Computed values

Calculations on a substitutional Pd impurity at the Au site (PdAu) in BaAu2Ga2 (I4/mmm) (1 in 10) with r²SCAN yield a lattice constant a of 4.560 Å, a lattice constant c of 11.10 Å, a mean distance from the doped site to its 5 nearest neighbours of 2.596 Å and a change in volume per atom of -0.537 %.